hexagonal Cu$_{3}$Au$_{3}$Sn$_{2}$ in P$\bar{6}$m2, +1.6% (10$\bar{1}$0) biaxial strain / DFT (PBEsol) / density of states within about 0.2 eV of the Fermi level 0.271 states/eV per atom / energy relative to the unstrained cell 0.739 meV/atom / mean in-plane stress, positive in tension 0.353 GPa
Mn2FeCo in P4mm, +1.5% biaxial strain in the (110) plane / PW91 / density of states within about 0.2 eV of the Fermi level 0.919 states/eV per atom / mean Fermi velocity 1.955 10⁵ m/s / spin polarisation near the Fermi level 54.52 % / largest spin moment on one atom 2.635 μB